Calculated properties

formula & space group & case & functional & remark & ionization energy [eV] \\
\hline
Ni2PtF8 & C2/m & (001) surface, 12.5 Å film & GAM & not the ground state & 6.96 \\
cesium tetrachloroaluminate (100) & Pnma & slab thickness = 5.8 Å & HISS & - & 9.05 \\
Au2RbAsS4 (100) & I222 & slab thickness = 9.3 Å & HISS & - & 6.40 \\
PtLi2Br6 & P-31m & 2D sheet, 3 monolayers & r2SCAN+D3(BJ) & - & 7.22 \\
ScCsS2 (11-20) & R3m & slab thickness = 17.2 Å & r2SCAN+rVV10+SOC & - & 4.11 \\
CaSn2Br6 & C2/m & sheet, 1 layer & r2SCAN-L & - & 6.64 \\
NiKCs2F6 (110) & Fm-3m & slab thickness = 6.3 Å & WC & - & 4.69 \\
BiLaO2Se (010) & P2_1/m & slab thickness = 8.1 Å & TASK & - & 4.26 \\
scheelite-type BaWO4 & I41/a & (001) surface, 6.3 Å film & r²SCAN & - & 7.07 \\
SrH2PbO2Br2 (010) & Cm & slab thickness = 8.1 Å & TM & - & 5.64 \\
IrBaSbO6 (11-20) & P312 & slab thickness = 8.0 Å & HISS & doubtful: the run may have ended in a false, metastable or unconverged electronic or spin state & 5.97 \\
ScAgF4 & P21/c & (010) surface, 7.8 Å film & HISS & - & 8.36 \\